Q: What does ωB97M-V/SMD//B3LYP-D4 with no outer waters give for [RuOF4(H2O)] (solvent: water) (octahedral, triplet)?
A: The HOMO energy is -11.826 eV, the LUMO energy (may be a diffuse state) is -3.847 eV, the continuum solvation energy is -56.0 kJ/mol and the dipole moment is 4.62 D.

Q: What does r2SCAN+rVV10 give for the band of the Hf-Cl stretch of Cl bonded to Hf (one mode per cell) at the reacting site after the step Hf-O-H* + HfCl4 → Hf-O-HfCl3* + HCl (earlier: HfCl4 binds at O-H and loses Cl as HCl, then H2O replaces the grafted group's Cl with OH, releasing HCl (three times)) on α-cristobalite SiO2(101) with 4.9 single silanols per nm² (1.6 nm² cell) (remark: such values missed their lab check in r2SCAN+rVV10; the product may have lower forms; less sure, as it couples to atoms that were held)?
A: The harmonic wavenumber is 328 cm-1 and the harmonic wavenumber with D in place of H is 325 cm-1.

Q: What does scalar-relativistic Hartree-Fock give for the Ne–K pair (neutral atoms, isolated) (lowest electronic state found, head-on collision, by centre-of-mass energy) (remark: not checked against measurements)?
A: The distance of closest approach (at 1 eV) is 2.066 Å, the distance of closest approach (at 3 eV) is 1.780 Å, the distance of closest approach (at 10 eV) is 1.473 Å, the distance of closest approach (at 30 eV) is 1.164 Å, the distance of closest approach (at 100 eV) is 0.816 Å and the distance of closest approach (at 300 eV) is 0.594 Å.

Q: What does LAK give for N on O's site in a stack of monoclinic HfO2(010) between TiN(001) electrodes (7.0 Å from the electrode's outer plane at interface 1, in the monoclinic HfO2, at a site bonded to 3 Hf, 9.4×10¹³ per cm²) (remark: one site in one model; includes a wider rearrangement of the stack; not checked against measurements)?
A: The formation energy at the electrode's Fermi level (against N2 molecules and O2 molecules) is 2.24 eV.

Task: estimate the PBEsol result for monoclinic (P21/c) HfO2 with Ca on 3.12% of the cation sites and compensating vacancies on 1.56% of the O sites (clamped to the polar phase's (111) plane at +2% biaxial strain, in its own lowest orientation, one quasi-random Hf31CaO63 cell) (remark: not checked against measurements).
Answer: shortest edge of the pseudocubic cell 4.938 Å, middle edge of the pseudocubic cell 5.105 Å and longest edge of the pseudocubic cell 5.307 Å

Task: estimate the r2SCAN+rVV10 result for cerium-doped Hf0.5Zr0.5O2, antipolar orthorhombic phase (Pbca), dopant concentration 37.5% of cation sites (stress-free, one quasi-random Ce12Hf10Zr10O64 cell).
Answer: volume per cation site 36.30 Å³

Q: What does B2GP-PLYP-D3(BJ)//ωB97X-D3(BJ) give for the gas-phase dissociative electron attachment e⁻ + Hf(NH2)(NMe2)2 → Hf(NMe2)2⁻ + NH2 (remark: not checked against measurements)?
A: The thermochemical threshold energy at 0 K is 4.32 eV.

Task: estimate the transition-state theory on rev-vdW-DF2//r2SCAN+rVV10 result for bis(ethylcyclopentadienyl)ruthenium adsorbed on a full inhibitor layer of (dimethylamino)trimethylsilane (bound by SiMe3(NMe2) → SiC5H14N* + ½ H2; 2.0 per nm²), less one molecule per cell, on bare Mo(110) slab (1.54 nm² cell) (remark: not checked against measurements; with estimated vibrations).
Answer: Arrhenius activation energy of molecular desorption (250 °C) 2.70 eV, log10 of the rate constant of molecular desorption in s⁻¹ (150 °C) -13.8, log10 of the rate constant of molecular desorption in s⁻¹ (250 °C) -7.6 and log10 of the rate constant of molecular desorption in s⁻¹ (350 °C) -3.5

Task: estimate the rev-vdW-DF2 result for the band of the O-H stretch of hydrogen-bonded OH bonded to Si (the higher in wavenumber of 2 such; one mode per cell) on a-Si2N2O surface (1.7 NH2 nm⁻², 3.4 OH nm⁻², 3.4 NH nm⁻²) (1.2 nm² cell) (remark: one small patch, and a learned potential made the glass).
Answer: mean length of the stretching bonds 0.980 Å

Q: What does r2SCAN+rVV10 give for adsorbed Cr(CO)6 on an unsupported MoS2 monolayer (coverage 0.72 per nm², intact)?
A: The net Bader charge on the adsorbate is -0.02 e and the vacuum level shift on adsorption is -0.02 eV.

Q: What does LAK on r2SCAN geometries give for an H atom (of a hydroxyl; nearest O at 0.967 and 2.21 Å; its O has Zn at 2.12 Å (which has 3 O), In at 2.18 Å (5 O), In at 2.32 Å (5 O)) at interstitial H (charge -1; as a hydroxyl; nearest metals In at 2.5 Å, Zn at 2.6 Å, In at 2.8 Å, Zn at 2.8 Å and Zn at 2.8 Å) in a-InGaZnO4 (low density, 4.75 g/cc) (remark: such values missed their lab check, which had only other elements; a learned potential made the glass; metals trap two of the electrons, and in HSE06 such forms are almost never as stable as charge +1; includes a lasting rearrangement of the glass)?
A: The quadrupole coupling C_Q of ²H is 0.300 MHz and the field-gradient asymmetry η is 0.01.

Q: What does r2SCAN+rVV10 give for the short-circuited Rh(110)/Pca2_1-Hf0.5Zr0.5O2(001)/Rh(110) heterostructure (8 cation planes thick, ordered alloy, fcc Rh strained to fit the film, abrupt single-domain model, polarization counted from cubic fluorite, at the interface that the polarization points away from) (remark: not checked against measurements)?
A: The areal density of contacts from the film's O to the electrode's Rh is 10.1 per nm², the shortest length of contacts from the film's O to the electrode's Rh is 1.95 Å, the mean length of contacts from the film's O to the electrode's Rh is 2.06 Å, the areal density of contacts from the film's Zr to the electrode's Rh is 10.1 per nm², the shortest length of contacts from the film's Zr to the electrode's Rh is 2.99 Å and the mean length of contacts from the film's Zr to the electrode's Rh is 3.45 Å.

Q: What does rev-vdW-DF2 give for an adlayer of Cp on Si-terminated ZrSi2(021) (axes c < a < b) (1.53 nm² cell)?
A: The work function (2.6 per nm²) is 4.16 eV, the mean Bader charge per adsorbate (2.6 per nm²) is -0.61 e, the work function (3.3 per nm²) is 4.24 eV, the mean Bader charge per adsorbate (3.3 per nm²) is -0.76 e, the work function (3.9 per nm²) is 4.11 eV and the mean Bader charge per adsorbate (3.9 per nm²) is -0.61 e.

Task: estimate the optB88-vdW//r2SCAN+rVV10 result for the reaction MoOCl4 → MoOCl3* + Cl* on (0001) face of ruthenium with atomic oxygen adsorbed in one of every four hcp hollows (2×2 periodicity) (1.01 nm² cell) (remark: not checked against measurements).
Answer: reaction energy (from the separated reactants to the adsorbed products, with the surface annealed) -3.66 eV

Task: estimate the r2SCAN+rVV10 + harmonic transition-state theory on rescaled r2SCAN geometries and vibrations result for O migration by the interstitial mechanism in Ti (space group P63/mmc) (in the slowest direction, nearly isotropic) (remark: the same calculation in r2SCAN missed its lab check on diffusivities).
Answer: log10 of the diffusivity in m²/s (100 °C) -37.2, log10 of the diffusivity in m²/s (400 °C) -23.3, log10 of the diffusivity in m²/s (800 °C) -16.9, activation energy of diffusion (Arrhenius slope at 400 °C) 2.30 eV and log10 of the diffusion prefactor D0 in m²/s (400 °C) -6.1

Q: What does RPBE//rev-vdW-DF2 give for the reaction TaF5(g) + 5/3 (CH3)3CNH2(g) → TaN(s) + 5/3 CH3C(CH2)CH3(g) + 1/3 N2(g) + 5 HF(g) (remark: this method missed its lab check, putting depositions too far uphill)?
A: The electronic reaction energy is 5.21 eV, the reaction free energy with each gas at 1 bar (200 °C) is 2.05 eV, the reaction free energy with each gas at 1 bar (300 °C) is 1.46 eV and the reaction free energy with each gas at 1 bar (400 °C) is 0.87 eV.